DFT results

Crystal & System & Functional & Remark & Result \\
\hline
Ga on Ge's site in free-standing monolayer GeSe (puckered) & - & r2SCAN+rVV10 & such values missed their lab check & transition level above valence band (+1/0) 0.24 eV; transition level below conduction band (+1/0) 1.37 eV; transition level relative to the vacuum level (+1/0) -4.75 eV; transition level above valence band (0/-1) 0.88 eV; transition level below conduction band (0/-1) 0.73 eV; transition level relative to the vacuum level (0/-1) -4.11 eV \\
monoclinic HfO$_{2}$ & Os atom occupying a Hf lattice site, spin-polarized, total moment 3 μB at charge state +1 and 2 μB at charge state 0 & HSE06 & - & transition level above valence band (+1/0) 2.66 eV; transition level below conduction band (+1/0) 3.06 eV \\